First-principles data

[r2SCAN+rVV10] amorphous MgSiO3, reaction Si-O + H2 → Si-H + H-O of one molecule with one Si-O bond, at one 1.73 Å bond picked as typical, with the attacked Si bonded to 4 O, and the leaving O to 2 Si and 1 Mg at angles of 94° and 158° to the bond (remark: this method missed its lab check on reaction energies; a learned potential made the glass; other bonds change too; the search is unsure in glasses with a metal): free energy of reaction (each gas at 1 bar, 25 °C) = 2.34 eV, free energy of reaction (each gas at 1 bar, 400 °C) = 2.84 eV, free energy of reaction (each gas at 1 bar, 900 °C) = 3.51 eV